{"formula": "Sb2S", "sg": "Cmce", "xc": "LAK", "D(E) averaged from about 0.4 eV below to about 0.4 eV above EF [states/eV per atom]": 0.440}
{"formula": "KYAg10", "sg": "P6/mmm", "case": "-0.8% axial strain in the [1-100] direction", "xc": "DFT (PBEsol)", "D(E) averaged from about 0.4 eV below to about 0.4 eV above EF [states/eV per atom]": 0.412, "E(ε) − E(0) [meV atom⁻¹]": 0.290, "uniaxial stress (tension positive) [GPa]": -0.570}
{"formula": "Ti3Mo3Co7", "sg": "R3m", "xc": "DFT (PBEsol)", "D(E) averaged from about 0.4 eV below to about 0.4 eV above EF [states/eV per atom]": 1.170}
{"formula": "Zr5AlSb3", "sg": "P6_3/mcm", "xc": "DFT (PBE)", "D(E) averaged from about 0.4 eV below to about 0.4 eV above EF [states/eV per atom]": 0.489}
{"formula": "Ti3MoAl8", "sg": "Amm2", "case": "-0.75% uniaxial strain along [100]", "xc": "DFT (PBEsol)", "D(E) averaged from about 0.4 eV below to about 0.4 eV above EF [states/eV per atom]": 0.559, "E(ε) − E(0) [meV atom⁻¹]": 0.515, "uniaxial stress (tension positive) [GPa]": -1.200}
{"formula": "Mo4Cr4CN7", "sg": "P3m1", "case": "+1.6% equibiaxial strain in (0001)", "xc": "DFT (PBE)", "remark": "doubtful", "D(E) averaged from about 0.4 eV below to about 0.4 eV above EF [states/eV per atom]": 0.611, "E(ε) − E(0) [meV atom⁻¹]": 9.413, "mean in-plane stress (negative in compression) [GPa]": 10.02}
{"formula": "Hf2Ti5N7", "sg": "C2/m", "case": "C2/m order with 48% unlike pairs", "xc": "DFT (PBEsol)", "D(E) averaged from about 0.4 eV below to about 0.4 eV above EF [states/eV per atom]": 0.411, "energy relative to the C2/m ordering with 52% unlike pairs [meV atom⁻¹]": -1.368}
{"formula": "Be2Ru", "sg": "P6_3/mmc", "xc": "SCAN", "D(E) averaged from about 0.4 eV below to about 0.4 eV above EF [states/eV per atom]": 0.588}
{"formula": "NbMo3S8", "sg": "Imm2", "case": "+2.4% biaxial strain in the (010) plane", "xc": "DFT-LDA", "remark": "doubtful", "D(E) averaged from about 0.4 eV below to about 0.4 eV above EF [states/eV per atom]": 0.234}
{"formula": "Pt4SSe4Te3", "sg": "P3m1", "case": "+1.5% equibiaxial strain in (0001)", "xc": "PBE+D3(BJ)", "remark": "doubtful: the average over energy may be far from the value at the Fermi level itself, and can even change the other way", "D(E) averaged from about 0.4 eV below to about 0.4 eV above EF [states/eV per atom]": 0.319}
{"formula": "ZrTiN2", "sg": "Cmmm", "xc": "r²SCAN+rVV10", "D(E) averaged from about 0.4 eV below to about 0.4 eV above EF [states/eV per atom]": 0.383}
{"formula": "NbW3S8", "sg": "P-6m2", "xc": "DFT (PBEsol)", "D(E) averaged from about 0.4 eV below to about 0.4 eV above EF [states/eV per atom]": 0.189}
{"formula": "FeCoNi2Si8", "sg": "P4mm", "xc": "optB88-vdW", "D(E) averaged from about 0.4 eV below to about 0.4 eV above EF [states/eV per atom]": 0.338}
{"formula": "TiTaNbNi9", "sg": "P4mm", "xc": "DFT (PBE)", "D(E) averaged from about 0.4 eV below to about 0.4 eV above EF [states/eV per atom]": 0.940}
{"formula": "Au2CuSn3", "sg": "C2/m", "case": "-3.6% biaxial strain in the (100) plane, other dimensions held", "xc": "DFT (PBEsol)", "D(E) averaged from about 0.4 eV below to about 0.4 eV above EF [states/eV per atom]": 0.340, "E(ε) − E(0) [meV atom⁻¹]": 40.72, "mean in-plane stress (negative in compression) [GPa]": -9.329}
{"formula": "TaWCN", "sg": "P-6", "xc": "vdW-DF-cx", "D(E) averaged from about 0.4 eV below to about 0.4 eV above EF [states/eV per atom]": 0.156}
{"formula": "Nb5MoC3N3", "sg": "P3m1", "case": "+1.5% equibiaxial strain in (0001)", "xc": "DFT (r2SCAN)", "D(E) averaged from about 0.4 eV below to about 0.4 eV above EF [states/eV per atom]": 0.444, "E(ε) − E(0) [meV atom⁻¹]": 9.734, "mean in-plane stress (negative in compression) [GPa]": 9.527}
{"formula": "TaTi3Te8", "sg": "P-3m1", "xc": "PBE+D3(BJ)", "D(E) averaged from about 0.4 eV below to about 0.4 eV above EF [states/eV per atom]": 0.529}
{"formula": "Co3Al", "sg": "P-3m1", "case": "-3% axial strain in the [11-20] direction", "xc": "DFT (PBEsol)", "D(E) averaged from about 0.4 eV below to about 0.4 eV above EF [states/eV per atom]": 1.001, "highest spin moment of any atom [Bohr magnetons]": 1.639}
{"formula": "Hf2NbTiO8", "sg": "P-42m", "case": "+1.5% equibiaxial strain in (001)", "xc": "r²SCAN+rVV10", "remark": "doubtful", "D(E) averaged from about 0.4 eV below to about 0.4 eV above EF [states/eV per atom]": 0.351}
{"formula": "TaNbW2S8", "sg": "Pmm2", "xc": "DFT-LDA", "D(E) averaged from about 0.4 eV below to about 0.4 eV above EF [states/eV per atom]": 0.347}
{"formula": "SnZr2WS8", "sg": "P3m1", "xc": "DFT (r2SCAN)", "D(E) averaged from about 0.4 eV below to about 0.4 eV above EF [states/eV per atom]": 0.176}
{"formula": "ScTaInC", "sg": "P3m1", "case": "P3m1 configuration, 33% heteroatomic pairs", "xc": "DFT (PBEsol)", "D(E) averaged from about 0.4 eV below to about 0.4 eV above EF [states/eV per atom]": 0.349, "energy relative to the P-6m2 ordering [meV atom⁻¹]": -3.019}
{"formula": "NaNb4O5F", "sg": "P4/mmm", "case": "+2% equibiaxial strain in (001)", "xc": "AM05", "D(E) averaged from about 0.4 eV below to about 0.4 eV above EF [states/eV per atom]": 0.248}
{"formula": "HfZr5N6", "sg": "P2/m", "case": "+1.2% equibiaxial strain in (001)", "xc": "DFT (r2SCAN)", "D(E) averaged from about 0.4 eV below to about 0.4 eV above EF [states/eV per atom]": 0.311}
{"formula": "BaMo6S8", "sg": "R-3", "case": "-0.8% biaxial strain in the (0001) plane", "xc": "WC", "remark": "doubtful", "D(E) averaged from about 0.4 eV below to about 0.4 eV above EF [states/eV per atom]": 0.469}
{"formula": "Nb3MoSe8", "sg": "Pmm2", "case": "+1.5% biaxial strain in the (010) plane", "xc": "DFT (r2SCAN)", "remark": "doubtful: the k-mesh, or the interpolation on it, may be too coarse", "D(E) averaged from about 0.4 eV below to about 0.4 eV above EF [states/eV per atom]": 0.600}
{"formula": "Ru4GeSn", "sg": "P-6", "xc": "DFT (PBEsol)", "D(E) averaged from about 0.4 eV below to about 0.4 eV above EF [states/eV per atom]": 1.303}
{"formula": "Mg14CuCoO16", "sg": "P4/mmm", "case": "-1.5% equibiaxial strain in (001)", "xc": "DFT (PBEsol)", "remark": "doubtful", "D(E) averaged from about 0.4 eV below to about 0.4 eV above EF [states/eV per atom]": 0.215, "near-EF spin polarization [%]": -50.03}
{"formula": "Sn3STe2", "sg": "P3m1", "case": "P3m1 configuration, 17% heteroatomic pairs", "xc": "DFT (r2SCAN)", "D(E) averaged from about 0.4 eV below to about 0.4 eV above EF [states/eV per atom]": 0.063}
{"formula": "Li2SrTa2S7", "sg": "I4/mmm", "xc": "DFT (PBE)", "D(E) averaged from about 0.4 eV below to about 0.4 eV above EF [states/eV per atom]": 0.146}
{"formula": "WS3", "sg": "P6/mmm", "xc": "DFT (PBE)", "D(E) averaged from about 0.4 eV below to about 0.4 eV above EF [states/eV per atom]": 0.561}